Simulation summary

Compound, Symmetry, Case, Theory, Result
Cu2ZnSiS3Te, #9, -, PBEsol, calculated density 4.703 g/cm^3; mean nearest-neighbour (NN) spacing 2.265 Å; a-axis lattice constant 10.78 Å; lattice parameter b 7.685 Å; c 7.577 Å; β (conventional cell) 90.01 degrees
CuMoSe4, #1, "P1-type order, 50% pairs of dissimilar atoms", PBEsol, calculated density 6.830 g/cm^3; mean nearest-neighbour (NN) spacing 2.436 Å; a-axis lattice constant 8.017 Å; lattice parameter b 8.278 Å; c 8.624 Å
MgLi2SiSe4, #121, -, PBEsol, calculated density 3.408 g/cm^3; mean nearest-neighbour (NN) spacing 2.383 Å; a-axis lattice constant 5.672 Å; c 11.58 Å; ⟨d⟩ from the Li site to its 4 NNs 2.510 Å
ReMoS2Se2, R3m, -, r²SCAN+D3(BJ), calculated density 7.336 g/cm^3; mean nearest-neighbour (NN) spacing 2.436 Å; a-axis lattice constant 3.260 Å; c 37.20 Å; ⟨d⟩ from the Re site to its 6 NNs 2.446 Å
MoPt3, #221, under biaxial strain of +1.5% in the (001) plane, PBEsol, calculated density 18.52 g/cm^3; mean nearest-neighbour (NN) spacing 2.771 Å; minimum distance from Pt to its nearest neighbors 2.771 Å; longest Pt–neighbour distance in the first coordination sphere 2.815 Å; strain component in the direction normal to (001) -1.734 %
Al9In3N2, #164, -, r2SCAN, calculated density 4.208 g/cm^3; mean nearest-neighbour (NN) spacing 2.431 Å; a-axis lattice constant 6.097 Å; c 7.542 Å; mean first-shell distance at the Al site 2.365 Å
BaSr3Ce2O6, C2, -, PBEsol, calculated density 6.419 g/cm^3; mean nearest-neighbour (NN) spacing 2.453 Å; a-axis lattice constant 6.261 Å; lattice parameter b 10.88 Å; c 6.258 Å; β (conventional cell) 109.6 degrees
SrIrPdO6, #149, -, r2SCAN, calculated density 6.332 g/cm^3; a-axis lattice constant 5.214 Å; c 5.370 Å